Formula; Space group; Case; Functional; Result
HgPb₅O₆; C2/m; -; MACE-MPA-0 (machine-learned potential); volume 18 Å3/atom
NiSr₂O₃Br; P4/nmm; -; r²SCAN; magnetic moment per atom 0.1 μ_B/atom
SrSbVO₅; P1̄; -1% biaxial strain parallel to (100); r²SCAN; "directionally averaged hole effective mass (harmonic mean) 1.460 m₀; E_strain 0.864 meV/atom; mean biaxial stress (tension positive) -0.618 GPa"
Mg2VO3; C2/m; -; HISS; calculated bandgap energy 4.2 eV
AuPd₄Tb; F4̄3m; -; HSE06; calculated bandgap energy 0.0 eV
La₂AgO₃H; Immm; -; r²SCAN; density of states N(E) averaged over approximately E_F ± 0.2 eV 0.104 states/eV per atom
Ti4NbCN4; R3m; -; MACE-MPA-0 (machine-learned potential); volume 10 Å3/atom
Ga₂Pt₄TaSc; P6̄m2; at 3 GPa; LDA; density of states N(E) averaged over approximately E_F ± 0.2 eV 0.454 states/eV per atom